Simulation summary

With r²SCAN+rVV10, we obtain for the (0001) surface of Bi3In3S8 (R-3m) (ending in half a plane of In over In and 4 S) an outer atoms move out from slab middle (In) of 0.23 Å.
With r²SCAN with HSE06 band edges, we obtain for substitutional aluminum on the magnesium site in HT-clinoenstatite MgSiO3 (site 4e at 0 0.1 0.25, in the growth that favours it most) a formation energy with Fermi level in mid gap of -0.36 eV.
With r²SCAN+U, we obtain for a (010) slab of AgFe2Mo3O12 (P-1) (O termination above O and AgO) an outer atoms move out from slab middle (O) of -0.05 Å.
With r²SCAN with HSE06 band edges, we obtain for antisite silicon on the nitrogen sublattice in sinoite (Si2ON2) (remark: further charges may be stable) an emission width at 300 K (electron capture at charge 0) of 0.68 eV.
Calculations on a (110) slab of Sr5Ge2P6 (Pbam) (Sr termination above P, Sr and GeP) with r²SCAN+rVV10 yield a work function of 2.1 eV.
Calculations on the (001) surface of Sr2Pd3CuSn4 (P-4m2) (ending in half a plane of Sr over Sn and, on the other side, ending in half a plane of Sr over Pd) with r2SCAN yield a mean surface energy of 1.00 J/m² and a mean tensile surface stress averaged over directions of -0.2 N/m.
Calculations on a complex of substitutional fluorine on the oxygen site and substitutional aluminum on the silicon site in zircon-type ZrSiO4 with PBE0 yield a binding energy (positive if they attract) (Al_Si(0) + F_O(+1) → Al_Si–F_O(+1)) of 0.63 eV, a binding energy (positive if they attract) (Al_Si(-1) + F_O(+1) → Al_Si–F_O(0)) of 1.04 eV and a binding energy (positive if they attract) (Al_Si(-1) + F_O(0) → Al_Si–F_O(-1)) of 0.71 eV.
Calculations on the (100) surface of C15 CaPd2 (Fd-3m) (ending in Ca over 2 Pd) with r2SCAN yield a work function of 2.8 eV.
With r²SCAN+U, we obtain for a (101) slab of PbCrO(BO3) (Pnma) (O termination above B, Pb, 2 O, Pb and O) a moment within spheres of topmost atoms (Cr) of 2.37 μB.
Calculations on a (001) slab of ScMgNi (Cmcm) (a half-occupied layer of ScMgNi termination above ScMgNi) with r2SCAN yield a tensile surface stress averaged over directions of 1.0 N/m.
Calculations on the (10-1) surface of C3H6N7NaO2 (C2/c) (ending in half a plane of Na over N, from the bulk band edges) with HSE06 yield an electron affinity of 1.5 eV.
With r²SCAN with HSE06 band edges, we obtain for Al vacancy in CaAl2SiO6 (Cc) (site 4a at 0.01 0.41 0.52) a transition level above valence band (-2/-3) of 3.47 eV and a transition level below conduction band (-2/-3) of 3.17 eV.
Calculations on a (110) slab of Y11Sn10 (I4/mmm) (a half-occupied layer of Sn termination above 2 Sn and YSn2) with r2SCAN yield a surface energy of 1.0 J/m2.
Calculations on a selenium vacancy defect in CaMgSe2 (R-3m) (in the growth that favours it most) with r²SCAN with HSE06 band edges (remark: further charges may be stable) yield a formation energy with Fermi level in mid gap of 1.26 eV.
Calculations on a potassium vacancy defect in moskvinite-(Y) (KNa2YSi6O15) with HSE06 (remark: further charges may be stable) yield a transition level above valence band (0/-1) of 0.70 eV and a transition level below conduction band (0/-1) of 6.01 eV.
With HSE06, we obtain for a (10-14) slab of MgNi4O8 (R-3m) (a half-occupied layer of Ni termination above 2 O, from the bulk band edges) an ionization energy of 7.5 eV.
With r2SCAN, we obtain for the (011) surface of Rb2Pt3US6 (Fmmm) (ending in 2 S over RbS) an outer atoms move out from slab middle (S) of -0.04 Å.
With r²SCAN+rVV10, we obtain for a randomly mixed alloy of Pt(Se0.743S0.257)2 (P-3m1) a mean nearest neighbour distances (Pt–Se) of 2.51 Å and a mean nearest neighbour distances (Pt–S) of 2.41 Å.
Calculations on a randomly mixed alloy of ZnTeS (S content 62.2%) (F-43m) with r²SCAN+rVV10 yield a volume of 22 Å³/atom.
With r²SCAN with HSE06 band edges, we obtain for hydrogen in an interstitial position in LaAs2P3 (P2_1/m) (in the growth that favours it most) a formation energy with Fermi level in mid gap of 1.65 eV.
With DD-RSH-CAM, we obtain for interstitial H in CdZn3S4 (P-43m) a transition level above valence band (+1/-1) of 2.65 eV and a transition level below conduction band (+1/-1) of 0.96 eV.
With r2SCAN, we obtain for Gd2V2O7 (Fd-3m) a nearest neighbours (V–O) of 1.95 Å and a nearest neighbours (Gd–O) of 2.18 Å.
With r²SCAN with HSE06 band edges, we obtain for a hydrogen vacancy defect in cotunnite-type CaH2 (Pnma) (site 4c at 0.36 0.25 0.43) (remark: further charges may be stable) a zero phonon line (hole capture at charge 0) of 2.74 eV, a relaxation energy (hole capture at charge 0) of 0.89 eV, a mean phonon energy (hole capture at charge 0) of 89 meV, a lower bound on the Huang Rhys factor (hole capture at charge 0) of 10.0, a classical barrier to nonradiative capture (hole capture at charge 0) of 0.95 eV and an emission peak if radiative (hole capture at charge 0) of 1.84 eV.
With r2SCAN, we obtain for a (100) slab of Nd4MgIr (F-43m) (a half-occupied layer of Mg termination above 2 Ir) a work function of 3.3 eV.